compound  case  method  remark  E<sub>surf</sub> (mean of both faces, relative to the crystal and free HCl at 0 K) [J m⁻²]  ΔE vs. bulk m-phase (P21/c) and free HCl at 0 K [meV per cation]  polymorph energy of the bulk from which the slab was cut, measured from the monoclinic (P21/c) bulk [meV per cation]
t-ZrO<sub>2</sub> (100) slab in vacuum (P42/nmc, 8 cation layers)  indexed in a 3.6 × 3.6 × 5.2 Å basis, double-sided HCl adsorption, 1 per side per 37 Å² cell  PBEsol on r²SCAN+rVV10 geometries  not checked against measurements  0.5  223.7  78.7